Calculations on tin diffusion along the Σ5 (210)[001] symmetric tilt grain boundary in fcc rhodium with DFT-PBEsol (remark: the same calculation in r2SCAN missed its lab check) yield a migration energy of the Sn–vacancy pair on Rh sites along [001] of 1.75 eV, a migration energy of the Sn–vacancy pair on Rh sites along [1-20] of 2.31 eV, an E_m of the Sn interstitial/interstitialcy along [001] of 1.50 eV and an E_m of the Sn interstitial/interstitialcy along [1-20] of 1.99 eV.